Calculated properties

When CrIr [No. 51] is calculated with r²SCAN, the volume per atom is 13.4 Å³ per atom. We ran r2SCAN+rVV10 on Ti$_3$CTe [No. 12] and found that its volume per atom is 15.2 Å³ per atom. When ordered GaTe$_{0.5}$S$_{0.5}$ [No. 186] is calculated with r2SCAN+rVV10, the volume per atom is 25.9 Å³ per atom. When PbPtSe [P213] is calculated with r2SCAN+rVV10, the volume per atom is 21.9 Å³ per atom.